Calculated properties

Within PBEsol ΔSCF on r2SCAN+rVV10 geometries, a C atom (bonded to 2 H, C and Zn) of intact adsorbed ZnEt2 on clean monoclinic HfO₂(001) slab (surface coverage 0.95 nm⁻²) (remark: not checked against measurements; the surface is metastable, as it has a lower form) is found to have a core-level C 1s binding-energy shift (relative to C bonded to 2 H, C and Zn in gaseous ZnEt2) of -0.33 eV.

Within ωB97M-V/SMD//B3LYP-D4, the aqueous cleavage of the Si-Sb bond of SiF3-SbH2 (a cluster model of antimony-doped silicon) by F⁻ (3 added explicit waters, c(etchant) = 1 mol/L, along the associative path) (remark: this method missed its lab check; no saddle was found, so a constrained structure stands in for it) is found to have an electronic energy of the first transition state relative to the separated reactants (Si-F forms) of -25.2 kJ/mol.

Within r2SCAN with HSE06 band edges, Pb on Dy's site in C-type Dy2O3 (on the 8a site with 6 O neighbours at a mean 2.28 Å, in the growth that favours it most, with chemical potentials relative to the elements of -1.39 eV for Pb and -7.83 eV for Dy) (remark: the guest's 4f shell is frozen; not checked against measurements) is found to have a formation energy with Fermi level at valence band top (charge +1) of -1.67 eV, a formation energy with Fermi level at valence band top (charge 0) of 1.05 eV, a formation energy with Fermi level at valence band top (charge -1) of 3.45 eV, a formation energy with Fermi level at valence band top (charge -2) of 8.82 eV and a formation energy with Fermi level in mid gap of 0.72 eV.

An F atom (in F4Mo; bonded to Mo) of reacted MoF6 (split into F4Mo (on Al and N) and 2 × F (on Al)) on clean AlN(10-10) slab (surface coverage 1.08 nm⁻²) was studied in r2SCAN+rVV10 (remark: other products may be lower), where its bond length F-Mo equals 1.83 Å and its height above the adsorbate-free surface's top heavy atom equals 3.1 Å.

The band of the O-H stretch of hydrogen-bonded OH bonded to Si (one mode per cell) at the reacting site after the step In-O-H* + HfCl4 → In-O-HfCl3* + HCl (earlier: InMe3 binds at O-H and loses Me as CH4, then H2O replaces the grafted group's Me with OH, releasing CH4 (twice)) on hydroxylated (101) face of α-cristobalite SiO₂ with 4.9 OH nm⁻² present as single silanols (simulation cell of 1.6 nm²) was studied in DFT-PBEsol (remark: not checked against measurements; another conformer than in r2SCAN+rVV10; the product may have lower forms; rough, from few k-points), where its infrared intensity (per cell, summed over both in-plane directions) equals 2600 km/mol.

Randomly placed W atoms on Al sites in RuAl [Pm-3m] (11.8 per 100 lattice sites, or 24% of the Al sites) was studied in DFT-PBEsol, where its density equals 10.1 g/cm³ and its volume change from the perfect crystal with as many sites (uncertain by 0.5 points or more) equals 2.7 %.

Within r2SCAN ΔSCF on r2SCAN+rVV10 geometries, a Cl atom (in Cl3Si; bonded to Si; Cl-Si 2.03 Å; one of 2 alike) of the adsorbed product of the step Si2Cl6 → SiCl3* + SiCl3* (SiCl3 = trichlorosilyl) on clean MgO(100) slab (surface coverage 0.71 nm⁻²) (remark: its lab check passed, but had no case like this; the product may have lower forms) is found to have a core-level Cl 2p3/2 binding energy (from the vacuum level of the adsorbate-free surface, calibrated to one measured line) of 204.96 eV.

substitutional H at the Mo site 4.1 Å below the Si-terminated Mo₃Si(110) surface (including vacancy formation, with H sitting at the side of the vacancy) was studied in rev-vdW-DF2, where its height of H above the clean surface's top atoms equals -4.66 Å, its displacement of H from the lattice site equals 1.35 Å, its distance from H to the nearest Mo equals 1.88 Å, its Bader charge of H equals -0.34 e and its largest displacement of a host atom equals 0.30 Å.

CH₃CO(a) → CH₃C(a) + O(a) on the Ir(100) facet was studied in harmonic transition-state theory on r2SCAN+rVV10//rev-vdW-DF2 (remark: the same calculation in rev-vdW-DF2 missed its lab check on barriers), where its log10 of the forward rate constant in s⁻¹ (200 °C) equals 7.0, its log10 of the forward rate constant in s⁻¹ (300 °C) equals 8.0, its log10 of the forward rate constant in s⁻¹ (400 °C) equals 8.8 and its log10 of the backward rate constant in s⁻¹ (300 °C, per site at unit coverages) equals 5.5.

Within CCSD(T)//ωB97X-D3(BJ), gas-phase negative ion formation via e⁻ + MoCl₄Br → MoCl₃Br⁻ + Cl (remark: not checked against measurements; a large triples correction) is found to have a thermochemical threshold energy at 0 K of -0.98 eV.

Within r2SCAN+rVV10, the band of the antisymmetric deformation of GeH3 bonded to Ge (mixed with the antisymmetric deformation of GeH3 bonded to Si; 3 modes per cell) at the reacting site after the step Ge2H6(g) → GeH3* + GeH3* (at neighbouring atoms of two dimers in one row (bare Si and bare Ge)) on Si(001)-2×1 with all other surface sites capped by H (simulation cell of 2.4 nm²) (remark: not checked against measurements; the product may have lower forms) is found to have an infrared intensity (per cell, field normal to the surface) of 2.8 km/mol.

Fe on Ti's site in rutile TiO2 [P42/mnm] (net spin 3 μB at charge +1 and 4 μB at charge 0) was studied in DFT-HSE06 (remark: one charge is never the lowest (negative U); the spin is unsure; depends on the cell's size), where its mass-weighted displacement ΔQ between the charge states (+1/0) equals 3.04 amu^½ Å and its largest displacement of an atom between the charge states (+1/0) equals 0.20 Å.

O-site C near the a-SiO₂/a-InGaZnO₄ interface (distance from interface 2 into the amorphous InGaZnO₄: 6.4 Å) was studied in HISS (remark: one site in one model; one charge is only metastable; includes a wider rearrangement of the stack; an unsure charge correction; the same calculation in HSE06 missed its lab check), where its transition level above valence band of amorphous InGaZnO4 (+4/+3) equals 4.85 eV.

Within PBEsol on HSE06 geometries, F on N's site next to F on N's site in wurtzite GaN [P63mc] (charge +1, spin 1/2, about C1 symmetry, nucleus: Ga with 3 N at 1.97 to 1.99 Å and 1 Ga at 2.51 Å, 3.13 Å from the atom with the most spin) (remark: this charge is never the stable one; the sign means little, as η is near 1) is found to have a quadrupole coupling eQVzz/h of ⁶⁹Ga of 19.8 MHz.

Within DFT-HSE06, interstitial H near the interface of HfO2 on Ga-terminated GaAs(001) (5.4 Å into the GaAs from interface 2, the lower cation-terminated (001) face of GaAs against HfO2, bonded to 1 As + 1 Ga at charge +1, bonded to 1 Ga at charge -1) (remark: one site in one model; a metastable level; this method missed its lab check) is found to have a transition level above valence band of GaAs (+1/0) of 1.19 eV, a transition level below conduction band of GaAs (+1/0) of 0.06 eV, a transition level above valence band of amorphous HfO2 (+1/0) of 3.41 eV and a transition level below conduction band of amorphous HfO2 (+1/0) of 2.14 eV.

a heterobilayer of PtSSe over PtSe₂, stacked AbC AcB, with atomic planes Se, Pt, S from the bottom up in the upper layer (atomic planes listed from the bottom, A/B/C for anions, layers strained to share one in-plane unit cell) was studied in HSE06 on r2SCAN+rVV10 geometries (remark: not checked against measurements), where its valence band maximum relative to the vacuum above (at 0.24 of the way from Γ to K) equals -6.422 eV, its share of the valence band maximum on layer 1 from the bottom equals 57 %, its share of the valence band maximum on layer 2 from the bottom equals 43 %, its conduction band minimum relative to the vacuum above (at 0.50 of the way from Γ to M) equals -4.968 eV, its share of the conduction band minimum on layer 1 from the bottom equals 52 % and its share of the conduction band minimum on layer 2 from the bottom equals 48 %.

Within r2SCAN+rVV10, one Ar atom in Na₂Si₂O₅ with an amorphous structure (at one cell's bottleneck, in a ring of 2 Na, 4 Si and 6 O atoms, centred 2.13 Å from the nearest atom of the undisturbed glass, closest contact Ar to Na 2.53 Å, at the transition state) (remark: a learned potential made the glass; bonds of the glass change) is found to have a harmonic wavenumber of the guest with the glass held still (highest mode) of 250 cm-1 and a harmonic wavenumber of the guest with the glass held still (2nd highest mode) of 220 cm-1.

Within r2SCAN+rVV10 on rescaled rev-vdW-DF2 geometries, outward F diffusion at NiSi(111) (Ni/Si termination) (in the b < a < c setting, the most weakly bound of 4 F adatoms per cell (5.2 nm⁻²), from its most stable site up to 2.15 Å beneath the surface to its most stable site on the surface, the others remaining adsorbed) (remark: not checked against measurements; metastable, as a structure with another adatom moved lies lower; a whole plane shifted sideways, so it may depend on the slab's size; the saddle leads to a state with another adatom moved) is found to have an overall barrier (without zero-point energy) of 0.36 eV.

the third intermediate in the aqueous cleavage of the Ge-N bond of GeF3-NHGe(OH)3 (a cluster model of the oxidised surface of a nitride of Ge) by H2O2 (keeping its O-O bond) (3 further explicit waters, etchant at 1 mol/L, associative path; at this point: adduct) was studied in B3LYP-D4/C-PCM, where its Ge-N distance (bond to the leaving group) equals 1.938 Å, its Ge-O distance (new bond) equals 1.782 Å and its angle between the new bond and the bond to the leaving group equals 123 degrees.

Within DFT-HSE06, nitrogen vacancy (V_N) in the vicinity of the Si₃N₄/GaN(1-100) interface (1.6 Å into the GaN from interface 2, at a site bonded to 4 Ga, Fermi level at the VBM of GaN, against N2 molecules) (remark: one site in one model; not checked against measurements) is found to have a formation energy (charge +2) of 0.06 eV, a formation energy (charge +1) of 0.76 eV, a formation energy (charge 0) of 3.66 eV, a formation energy (charge -1) of 6.59 eV and a formation energy (charge -2) of 10.71 eV.

gaseous HN3 (name: hydrazoic acid) was studied in binary-encounter-Bethe (BEB) theory on G0W0 levels//ωB97X-D3(BJ) (remark: this method missed its lab check), where its peak total electron-impact ionization cross section equals 5.23 Å².

Within TASK, C-on-Si substitution near the SiO₂/4H-SiC interface in polar-face model 3 (Si-face (0001) 4H-SiC/a-SiO₂ interface 1, site 1.7 Å into the SiO₂, bonded to 4 O) (remark: one site in one model; the same calculation in HSE06 missed its lab check) is found to have a transition level above valence band of 4H-SiC (0/-2) of 2.39 eV.

the reaction Co(acac)3* → Co(acac)2* + acac* on Si-terminated CoSi2(111) precovered with 2.0 acac per nm² (1.49 nm² cell, acac: acetylacetonate) was studied in rev-vdW-DF2 (remark: the surface itself rearranges; a lower path may have been missed; DFT didn't follow the whole path), where its Co-O distance in the transition state (breaking bond) equals 1.93 Å, its magnitude of the transition state's imaginary frequency (rigid slab) equals 111 cm-1, its net Bader charge on the adsorbate in the transition state equals -0.41 e and its zero-point correction to the forward barrier equals -0.02 eV.

An In atom (bonded to 6 O; 2.83 Å from the defect) at interstitial H (charge -1; as a hydroxyl; nearest metals Zn at 2.6 Å, In at 2.7 Å, Ga at 2.8 Å, Zn at 2.8 Å and In at 2.8 Å) in amorphous InGaZnO_x (In/Ga/Zn molar ratio 5/1/6) was studied in DFT-r2SCAN (remark: not checked against measurements; a learned potential made the glass; it may ionize in a larger cell; metals trap two of the electrons, and in HSE06 such forms are almost never as stable as charge +1; without the cell's charged background, about 0.2 eV higher per unit of positive charge; with the core hole its sign may differ), where its initial-state In 1s binding-energy shift (relative to its element's mean in the defect-free film) equals 0.13 eV and its initial-state In 1s binding-energy shift (relative to the same atom without the defect) equals 0.15 eV.

Within PBE0-D3(BJ)//ωB97X-D3(BJ), the gas-phase ligand exchange MnCp2 + AlH3 → MnHCp + AlH2Cp (remark: not checked against measurements; a ground state's spin is unsure) is found to have a reaction enthalpy at 298 K of 19.8 kJ/mol.

Within DFT-r2SCAN, a vacancy of O in theta-Al2O3 [C2/m] (on the O site with 3 Al neighbours at a mean 1.79 Å, net spin 0 μB at charge 0 and 1 μB at charge -1) (remark: one charge would lose its carrier to a band; such values missed their lab check) is found to have a relaxation energy (charge 0, from the geometry of charge -1) of 1.21 eV, a Huang Rhys factor (charge 0, from the geometry of charge -1) of 18, an effective phonon energy (charge 0, along the 0/-1 configuration coordinate) of 58 meV, an effective phonon energy (charge -1, along the 0/-1 configuration coordinate) of 57 meV and an emission width at 0 K (hole capture at charge -1) of 0.70 eV.

gaseous Al(CH3C(O)O)(C2H5)2 was studied in ωB97X-D3(BJ), where its dipole moment equals 2.07 D.

perovskite CaTiO₃ with 1 In substituting for Ti and 1 H interstitial per 8 formula units (minimum-energy configuration among those sampled, fully optimized, P1 symmetry, a ≤ b ≤ c in pseudocubic notation) was studied in DFT-PBEsol (remark: not checked against measurements; the cell is polar, so this may be a frozen ferroelectric's response; includes local shifts around the defects), where its ionic polarization from formal charges equals 10.9 μC/cm².

NiHCl adsorbed on Al-terminated NiAl(100) was studied in rev-vdW-DF2 (remark: this method missed its lab check), where its formation energy (against Ni(s) and HCl(g)) equals -2.93 eV.

Within DD-PBE0 on HSE06 geometries, Sn_{Ga}–As_{Ga} in cubic GaAs (charge 0, spin 1/2, about Cs symmetry, nucleus: As with 4 Ga at 2.44 to 2.45 Å, 5.56 Å from the atom with the most spin) is found to have a quadrupole coupling eQVzz/h of ⁷⁵As of -12.5 MHz and a net spin on the atom (in its Voronoi cell) of 0.014 electrons.

cubic SrTiO3 (Pm-3m) with Si on 12.5% of the Ti sites (2.1×10²¹ cm⁻³) (periodic array of neutral dopants, at the undoped r2SCAN lattice, no spin-orbit coupling) was studied in DFT-r2SCAN (remark: not checked against measurements), where its shift on doping of the lowest level into which the valence band edge splits equals 0.000 eV, its spectral weight of the lowest level into which the valence band edge splits equals 21 %, its shift on doping of the second-lowest level into which the valence band edge splits equals 0.151 eV and its spectral weight of the second-lowest level into which the valence band edge splits equals 77 %.

Within r2SCAN+rVV10, the reaction Si-O + HBr → Si-Br + H-O of one molecule with one Si-O bond in OSG network (SiCOH) of composition Si₃₀C₁₀O₅₅H₃₀ with a third as many CH3 groups as silicon atoms (breaking one 1.62 Å bond, chosen for its low saddle-point energy, between an attacked Si with 4 O ligands and a leaving O linking 2 Si at an angle of 122°) (remark: barely checked against measurements; the glass is a bond-switching model; probably about 0.2 eV too low, to judge by coupled cluster on molecules; the attacked bond doesn't fully break) is found to have a transition-state energy (relative to the free gas and the empty glass) of 0.66 eV and an activation barrier (from the molecule's lowest state beside the bond) of 1.10 eV.